{"formula": "ScAl2GaN4", "sg": "Pmm2", "case": "on the lattice of YAl2GaN4", "xc": "r2SCAN", "⟨dNN⟩ [angstrom]": 1.971, "mean distance between the scandium site and the 4 closest atoms [angstrom]": 2.110}
{"formula": "In2Sb", "sg": "P6_3/mmc", "case": "cell parameters taken from In2Bi", "xc": "r2SCAN", "⟨dNN⟩ [angstrom]": 3.222, "mean distance between the antimony site and the 11 closest atoms [angstrom]": 3.421}